{"compound": "zirconium diboride", "space_group": "P6/mmm", "system": "interstitial Si diffusion", "method": "r2SCAN", "remark": "not checked against measurements; may not be converged with the cell's size; a lower path may be missing", "solution energy at the highest saddle (against bulk Si) [eV]": 11.77}
{"compound": "hafnium", "space_group": "P6_3/mmc", "system": "interstitial Ag diffusion", "method": "r2SCAN", "remark": "not checked against measurements", "solution energy at the highest saddle (against bulk Ag) [eV]": 3.70}
{"compound": "tantalum mononitride", "space_group": "P-62m", "system": "interstitial Na diffusion", "method": "optB86b-vdW on r2SCAN geometries", "remark": "not checked against measurements; may not be converged with the cell's size", "solution energy at the highest saddle (against bulk Na) [eV]": 10.94}